Calculated properties

| Crystal | System | Functional | Remark | Result |
|---|---|---|---|---|
| amorphous InGaZnO₄ quenched at 270 K/ps | Ga atom (bonded to 5 O at 1.83 to 2.17 Å), non-defective cell, melt-quench realization 1 | DFT-r2SCAN | such values missed their lab check; a learned potential made the glass | nuclear quadrupole coupling constant C_Q of ⁷¹Ga -16.1 MHz; electric field gradient asymmetry parameter 0.86 |
| OH-terminated α-cristobalite SiO₂(101) with 4.9 single Si-OH groups per nm² | band of the O-H stretch of weakly hydrogen-bonded OH bonded to Si (2 modes per cell) at the reacting site before the step O-H* + SiMe3Cl → O-SiMe2Cl* + CH4, cell area 1.6 nm² | r²SCAN+rVV10 | such values missed their lab check in r2SCAN+rVV10; rough for a hydrogen-bonded group | anharmonic frequency (Morse estimate) 3499 cm⁻¹ |